DFT results

Within RPBE ΔSCF on r2SCAN+rVV10 geometries, an F atom (bonded to Mo; F-Mo 1.84 Å; one of 2 alike) of intact adsorbed MoF6 on Mo(110), with half a layer of O in threefold hollows (2×1) (coverage 0.89 per nm²) (remark: its lab check passed, but had no case like this; partly dissociated, with a bond stretched by over 18%; at best metastable, as a reacted form is lower; a bond of the surface opens) is found to have a F 1s BE (vs. EF, one-point calibration to experiment) of 683.78 eV.
Al-terminated θ-CuAl2(110) under a thin melt-quenched Si3N4 layer (layer of 47 atoms per nm², mean of 2 samples, cut with its top layer 1.35 Å above the next (Al) layer, termination variant 1, 163 Å² surface cell) was studied in r2SCAN + Boltzmann transport (remark: this method missed its lab check on pure metals; a learned potential made the layer), where its diffuse scattering fraction 1 - p (0 for specular scattering) equals 0.754, its excess resistivity × film thickness per surface, thick-film limit, mean over current directions equals 9.87 μΩ cm nm, its excess resistivity × film thickness per surface, thick-film limit, for current flow along [001] equals 9.21 μΩ cm nm and its excess resistivity × film thickness per surface, thick-film limit, for current flow along [11̄0] equals 10.54 μΩ cm nm.
gas-phase MoBr₂(CO)⁺ production via e⁻ + MoBr₂(CO)₂ → MoBr₂(CO)⁺ + CO + 2e⁻ was studied in PBE0-D3(BJ)//ωB97X-D3(BJ) (remark: not checked against measurements), where its reaction threshold energy from thermochemistry at 0 K equals 10.00 eV.
Within HSE06 on r2SCAN+rVV10 geometries, non-polar orthorhombic (Pbcn) HfO2 with Lu on 6.25% of the cation sites and Nb on 6.25% of the cation sites (stress-free, one quasi-random Hf28Lu2Nb2O64 cell) (remark: not checked against measurements) is found to have a theoretical band gap (counting any defect levels) of 5.17 eV.
The reaction Si-N + H2 → Si-H + H-N of one molecule with one Si-N bond in amorphous Si3N4 (at one 1.79 Å bond picked for a low transition state, with the attacked Si bonded to 4 N, and the leaving N to 3 Si at angles of 108° and 123° to the bond) was studied in rev-vdW-DF2 on r2SCAN+rVV10 geometries (remark: barely checked against measurements; a learned potential made the glass; other bonds change too; probably about 0.2 eV too low, to judge by coupled cluster on molecules), where its saddle-point energy (isolated molecule + pristine glass taken as zero) equals 1.58 eV and its activation energy relative to the molecule's lowest-energy state next to the bond equals 0.69 eV.
[Ga(H₂O)₆]³⁺ + C₂H₃N₄⁻ ⇌ [Ga(C₂H₄N₄)(OH)(H₂O)₄]²⁺ + H₂O in water (ligand, in any protonation state: 3-amino-1,2,4-triazole) was studied in ωB97M-V/SMD//B3LYP-D4 with 12 explicit outer waters plus a DLPNO-CCSD(T) correction found without them (remark: the same calculation in ωB97M-V/SMD missed its lab check; the method's mean absolute error on like measurements is 2.3 log units), where its lg K for complex formation at 25 °C equals 11.6.
Within harmonic transition-state theory on r2SCAN+rVV10//rev-vdW-DF2, the decomposition of SiH₂N(CH₃)₂* into SiHN(CH₃)₂* and H* over Si/Ti-terminated TiSi₂(131) in the C54 phase (lattice constants ordered a < b < c) (remark: the same calculation in rev-vdW-DF2 missed its lab check on barriers) is found to have a log10 of the rate constant of the forward reaction in s⁻¹ at 200 °C of 5.3, a log10 of the rate constant of the forward reaction in s⁻¹ at 300 °C of 6.8, a log10 of the rate constant of the forward reaction in s⁻¹ at 400 °C of 7.9 and a base-10 logarithm of the per-site reverse rate constant in s⁻¹ at 300 °C and unit coverages of 6.3.
An In atom (bonded to 5 O; 3.64 Å from the defect) at interstitial H (charge +1; as a hydroxyl; nearest metals Zn at 2.5 Å, Ga at 2.5 Å, In at 2.6 Å, Ga at 2.7 Å and In at 2.8 Å) in amorphous In-Ga-Zn-O (In:Ga:Zn = 2:1:1) was studied in LAK on r2SCAN geometries (remark: such values missed their lab check, which had only other elements; a learned potential made the glass), where its nuclear quadrupole interaction constant C_Q(¹¹⁵In) equals -185 MHz.
One Cl2 molecule in sp²-bonded amorphous BN (most stable site in a single supercell, center 3.2 Å from the nearest unperturbed host atom, shortest guest–host distance d(Cl–N) = 2.85 Å) was studied in r2SCAN on r2SCAN+rVV10 geometries (remark: not checked against measurements; the glass is a bond-switching model; for the intact gas, which may also react with the glass), where its gas insertion energy E_ins (w.r.t. the free gas, negative for binding) equals -0.29 eV.
Within PBEsol, the band of the symmetric C-H stretch of CH3 bonded to Si (2 modes per cell) at the reacting site after the step SiMe3(NMe2) → SiMe3* + NMe2* on bare AlN(10-10) (0.9 nm² cell) (remark: not checked against measurements; the product may have lower forms) is found to have an IR intensity per cell from the dynamic dipole normal to the surface of 21 km/mol.
Within PBE0-D3(BJ)//ωB97X-D3(BJ), gaseous HfCl4(PMe3) (name: tetrachloro(trimethylphosphine)hafnium) (remark: not checked against measurements) is found to have an IE_v of 9.20 eV, an adiabatic ionization energy (AIE) of 8.31 eV, a vertical first electron affinity of 0.42 eV, an AEA of 0.81 eV and a vertical detachment energy of the anion of 1.50 eV.
The Alᵢ defect in rhombohedral BaTiO₃ (atoms exchanged with reservoirs of the pure elements) was studied in HSE06 (remark: a lower state may be missing; not checked against measurements), where its defect formation energy at mid-gap equals -0.91 eV, its energetically most favorable charge state, Fermi level halfway between VBM and CBM equals 3 e, its formation energy in the +3 charge state with the Fermi level at the valence band maximum equals -7.34 eV and its formation energy in the +2 charge state with the Fermi level at the valence band maximum equals -3.96 eV.
Within r²SCAN, an O atom (bonded to 3 In; 2.91 Å from the defect) at an O vacancy holding one H (charge -1; as H on metal; the missing O was bonded to 3 In; nearest metals In at 1.5 Å, In at 2.1 Å, In at 2.4 Å, Zn at 2.4 Å and In at 3.6 Å) in amorphous In-Zn-O with In:Zn = 2:1 (remark: such values missed their lab check; a learned potential made the glass; it may ionize in a larger cell; metals trap two of the electrons, and in HSE06 such forms are almost never as stable as charge +1; includes a lasting rearrangement of the glass) is found to have a ¹⁷O NMR quadrupolar coupling parameter C_Q of 5.41 MHz and a ηQ of 0.54.
CO adsorbed on Cl-terminated Si(111), with one Cl on each top Si atom (molecular adsorbate, areal density 0.87 nm⁻²) was studied in r2SCAN+rVV10, where its minimum nonbonded O(ads)···Cl(surf) distance equals 3.49 Å and its largest change in C-O bond length on adsorption equals 0.000 Å.
Within transition-state theory on r2SCAN-D4//PBE0-D3(BJ) with Lindemann falloff, the gas-phase reaction Sc(Me-amd)3 → Sc(Me-amd)2(CH3) + CH3NCNCH3 (Me-amd: N,N'-dimethylacetamidinate) (remark: the same calculation in ωB97M-V missed its lab check on main-group rates; the saddle lies below the separated products; a bond opens before this saddle, over an unknown barrier) is found to have a log₁₀ kub (s⁻¹), upper bound at T = 300 °C and p(N₂) = 100 Pa of -7.7.
Within scalar-relativistic r2SCAN, a pair of neutral Ar and Y atoms in vacuum (b = 0 trajectory on the lowest electronic state found, as a function of relative translational energy) (remark: not checked against measurements) is found to have a turning-point distance for a collision energy of 1 eV of 2.373 Å, a turning-point distance for a collision energy of 3 eV of 2.063 Å, a turning-point distance for a collision energy of 10 eV of 1.728 Å, a turning-point distance for a collision energy of 30 eV of 1.416 Å, a turning-point distance for a collision energy of 100 eV of 1.081 Å and a turning-point distance for a collision energy of 300 eV of 0.809 Å.